First-principles data

Formula & Space group & Theory & B_0 [GPa] \\
\hline
In2Ga3AlN6 & P3m1 & DFT (PBEsol) & 167 \\